Computed values

GGA-PBEsol run on lanthanum tantalum oxide LaTa₄O₁₂ (Im3̄m, #229), Ta-site Sb, site fraction 1/8 finished: DOS near E_F (about ±0.4 eV) = 0.382 states/eV per atom
HISS+SOC run on Y2VIr3 (R-3m), neutral V vacancy, 24-atom cell finished: DOS near E_F (about ±0.4 eV) = 0.406 states/eV per atom
HSE run on ZrRuNiIn (F-43m), V substituting for Zr, 1 in 8 finished: DOS near E_F (about ±0.4 eV) = 0.567 states/eV per atom
r²SCAN run on Ru5AuGa6 (Immm) finished: DOS near E_F (about ±0.4 eV) = 0.415 states/eV per atom
optB86b-vdW run on ZrNi2Si2 (I4/mmm), Zn substituting for Si, 1 in 10 finished: DOS near E_F (about ±0.4 eV) = 0.642 states/eV per atom
GGA-PBEsol run on Rh₃In₃Ga intermetallic (R3̄m, #166), In-site Ag, dopant: Ag, 16.7% finished: DOS near E_F (about ±0.4 eV) = 0.462 states/eV per atom
GGA-PBEsol run on TaMnRh₆ intermetallic (P4/mmm, #123), Ta-site Nb, site fraction 1/4 finished: DOS near E_F (about ±0.4 eV) = 0.931 states/eV per atom, spin polarisation in the vicinity of the Fermi level = 24.74 %, total spin magnetic moment of the cell = 11.19 μB, largest on-site spin moment = 3.156 μB
r²SCAN run on rhodium nickel boride Rh₃NiB₂ (C2/m, #12), neutral B vacancy (6-fold site), 36-site supercell finished: DOS near E_F (about ±0.4 eV) = 0.656 states/eV per atom
GGA-PBEsol run on SrSn₂ intermetallic (P3̄m1, #164) finished: DOS near E_F (about ±0.4 eV) = 0.143 states/eV per atom
r2SCAN+rVV10 run on Sc₃Co₂Pd intermetallic (P4/mmm, #123), neutral Co antisite on the Pd site, 24-site supercell finished: DOS near E_F (about ±0.4 eV) = 0.392 states/eV per atom, spin polarisation in the vicinity of the Fermi level = 31.41 %, total spin magnetic moment of the cell = 3.488 μB, largest on-site spin moment = 1.320 μB
r²SCAN run on Ni₃Pd₃AgBi intermetallic (Amm2, #38) finished: DOS near E_F (about ±0.4 eV) = 0.827 states/eV per atom, spin polarisation in the vicinity of the Fermi level = -51.26 %, Hill shear modulus = 43.50 GPa, Young's modulus (Voigt–Reuss–Hill average) = 119.1 GPa, largest on-site spin moment = 0.526 μB, energy of mixing ΔE_mix (reference states: Pd₆AgBi and Ni₆AgBi, both in space group P4/mmm) = 40.58 meV atom⁻¹
HSE run on MoMnFeAl (P4mm), Cu substituting for Mn, 1 in 8 finished: DOS near E_F (about ±0.4 eV) = 0.233 states/eV per atom
HSE06+D3(BJ) run on titanium molybdenum selenide TiMo₃Se₈ (P6̄m2, #187), Se-site As (site 2 of 4), site fraction 1/24 finished: DOS near E_F (about ±0.4 eV) = 0.175 states/eV per atom
HSE run on MgCrPd₆ intermetallic (Pmmm, #47), Cr-site vanadium, site fraction 1/4 finished: DOS near E_F (about ±0.4 eV) = 0.550 states/eV per atom, spin polarisation in the vicinity of the Fermi level = -29.28 %, largest on-site spin moment = 3.756 μB
r²SCAN run on Hf₂WCr₃ intermetallic (R3̄m, #166) finished: DOS near E_F (about ±0.4 eV) = 0.602 states/eV per atom
HSE run on Ru₄IrNi₂ intermetallic (P3m1, #156), Ru-site Pt (site 5 of 8), dopant: Pt, 12.5% finished: DOS near E_F (about ±0.4 eV) = 0.722 states/eV per atom
optPBE-vdW run on Zr₄IrPt intermetallic (P4/mcc, #124) (remark: doubtful: the average over energy may be far from the value at the Fermi level itself, and can even change the other way) finished: DOS near E_F (about ±0.4 eV) = 1.185 states/eV per atom
r2SCAN+D3(BJ) run on Zr6CN2 (P-31m), neutral N vacancy, 27-atom cell finished: DOS near E_F (about ±0.4 eV) = 0.771 states/eV per atom
BEEF-vdW run on Ba2Au4ZnGe3 (P-4m2) finished: DOS near E_F (about ±0.4 eV) = 0.451 states/eV per atom
r²SCAN run on Ni₃Zn₄ intermetallic (P6₃/m, #176), Zn-site Al (next to 9 Ni and 3 Zn), site fraction 1/16 finished: DOS near E_F (about ±0.4 eV) = 0.484 states/eV per atom
HSE run on YPt₂Cu intermetallic (P4/mmm, #123), neutral Cu vacancy, 32-site supercell finished: DOS near E_F (about ±0.4 eV) = 0.161 states/eV per atom
GGA-PBEsol run on platinum palladium nickel silicide PtPdNi₂Si₂ (P4mm, #99), neutral Si antisite on the Pt site, 24-site supercell finished: DOS near E_F (about ±0.4 eV) = 0.322 states/eV per atom
GFN1-xTB (tight binding) run on Si7C4Ge3 (P1), neutral C vacancy (site 2 of 4), 28-atom cell finished: DOS near E_F (about ±0.4 eV) = 0.101 states/eV per atom
r²SCAN run on strontium lead hydride SrPbH₆ (R3̄, #148) finished: DOS near E_F (about ±0.4 eV) = 0.103 states/eV per atom
HSE run on Nb₆NiAu intermetallic (Pm3̄, #200), neutral Au vacancy, 32-site supercell finished: DOS near E_F (about ±0.4 eV) = 0.884 states/eV per atom
optPBE-vdW run on Pt₉Sn₂Bi intermetallic (P4/mmm, #123), neutral Sn antisite on the Pt site (site 3 of 4), 24-site supercell finished: DOS near E_F (about ±0.4 eV) = 0.624 states/eV per atom
WC run on barium ruthenium iron oxide Ba₂RuFeO₆ (Fm3̄m, #225) (remark: not the ground state) finished: DOS near E_F (about ±0.4 eV) = 0.681 states/eV per atom, spin polarisation in the vicinity of the Fermi level = 24.68 %, largest on-site spin moment = 3.474 μB
GGA-PBEsol run on V2MnSn5Si (C2) finished: DOS near E_F (about ±0.4 eV) = 0.611 states/eV per atom, spin polarisation in the vicinity of the Fermi level = -16.80 %, largest on-site spin moment = 2.368 μB
r2SCAN+SOC run on La6Sb3As2Te (C2/m), neutral La vacancy (next to 3 As and 3 Sb), 36-atom cell finished: DOS near E_F (about ±0.4 eV) = 0.195 states/eV per atom
GGA-PBEsol run on zirconium cobalt phosphide Zr₂Co₁₂P₇ (P6̄, #174) finished: DOS near E_F (about ±0.4 eV) = 0.757 states/eV per atom, largest on-site spin moment = 0.671 μB
SCAN run on Rh₃Sn intermetallic (P6₃/mmc, #194), neutral Sn antisite on the Rh site, 24-site supercell finished: DOS near E_F (about ±0.4 eV) = 0.728 states/eV per atom
BLYP run on lanthanum iridium oxide La₅Ir₂O₁₂ (C2/m, #12), neutral La vacancy (site 3 of 3), 38-site supercell finished: DOS near E_F (about ±0.4 eV) = 0.467 states/eV per atom